Simulation summary

When Ga4Al2As3P3 [P3m1] is calculated with DFT-HSE06, the computed E_gap is 1.9 eV.

When Zn6S3Se2Te [R3m] is calculated with DFT-r2SCAN, the directionally averaged hole effective mass (harmonic mean) is 0.329 m_0.

When CaCoNiSi2 [I-4m2] (fixed CaCoNiGe2 cell) is calculated with DFT-r2SCAN, the near-Fermi-level density of states (DOS, window half-width ≈ 0.2 eV) is 0.423 states/eV per atom, the spin polarization P close to the Fermi level is 18.47 %, the maximum spin magnetic moment on a single atom is 1.011 μB and the orbital magnetic moment of the most magnetic element is 0.035 μB.

We ran HISS on Pb3Nb2TiO9 [P-3m1] (fixed Ba3Nb2TiO9 cell) and found that its near-Fermi-level density of states (DOS, window half-width ≈ 0.4 eV) is 0.273 states/eV per atom.

We ran PBE0+SOC on C4H4TlI3N2 [P-1] (-1.5% uniaxial strain parallel to [010]) and found that its computed smallest direct gap is 3.433 eV.

We ran vdW-DF-C09 on Sn2AsTeSe3 [C2] and found that its near-Fermi-level density of states (DOS, window half-width ≈ 0.4 eV) is 0.338 states/eV per atom.

We ran DFT-r2SCAN on BaAuLiGe2 [I-4m2] and found that its near-Fermi-level density of states (DOS, window half-width ≈ 0.2 eV) is 0.402 states/eV per atom.

We ran PBEsol+U on MgCuZn2O4 [I-42m] and found that its near-Fermi-level density of states (DOS, window half-width ≈ 0.2 eV) is 0.516 states/eV per atom, its spin polarization P close to the Fermi level is -99.99 % and its maximum spin magnetic moment on a single atom is 0.565 μB.

When Sr2FeNbO6 [C2/m] (-1.2% uniaxial strain parallel to [010]) is calculated with DFT-HSE06 (remark: not the ground state), the computed E_gap is 2.7 eV. In the lab, unstrained Sr2FeNbO6 (cubic double perovskite, Fm-3m) shows a band gap of 2.06 eV.

When HfFe2Al [Pm-3m] is calculated with TM, the magnetic moment is 0.0 Bohr magnetons per atom.

When RbMgInTe2 [Cmme] is calculated with MS2, the near-Fermi-level density of states (DOS, window half-width ≈ 0.2 eV) is 0.152 states/eV per atom.

When Li2SnGeSe4 [I-42m] is calculated with DFT-HSE06, the CBM effective mass is 0.25 m_0.